Y3Ge5 [Fdd2] / r2SCAN meta-GGA / ħω_p,a: 2.3 eV / Drude plasma frequency along b: 3.6 eV / ħω_p,c: 1.7 eV
Hf4Al3 [P6/mmm] / PBEsol + SOC / Drude plasma frequency: 3.5 eV / root-mean-square Fermi velocity: 0.48 ×10⁶ m/s / total density of states at E_F (spin up + spin down): 0.38 per eV per atom / Eliashberg coupling constant λ: 0.23 / transport electron-phonon coupling constant: 0.25 / λ_tr-weighted median phonon energy: 14 meV